Task: estimate the PBE0-D3(BJ)/SMD//B3LYP-D4 result for Si–O bond cleavage in Si(OSiH3)(OH)2-OSiH3 (SiO2 cluster model) by HO2⁻ in aqueous solution with the anion's O–O bond left intact (3 further explicit waters, etchant at 1 mol/L, associative path) (remark: this method missed its lab check).
Answer: largest free energy barrier at 25 °C measured from the reactants or any preceding minimum 75.0 kJ mol⁻¹ and log₁₀(k_TST/s⁻¹) per bond (25 °C, [etchant] = 1 M) -0.3